Calculated properties

[r2SCAN+rVV10] P42/nmc-phase Hf₀.₅Zr₀.₅O₂ whose cation sites are 6.25% Na and whose O sites are 4.69% vacant, the vacancies compensating the dopant, unstressed, disorder represented by a single Hf₁₅Zr₁₅Na₂O₆₁ quasirandom cell (remark: the tetragonal cell is distorted, and is tetragonal only on average): mean Bader net atomic charge on sodium = 0.89 e, mean Bader net atomic charge on hafnium = 2.73 e, mean Bader net atomic charge on zirconium = 2.69 e, mean Bader net atomic charge on oxygen = -1.36 e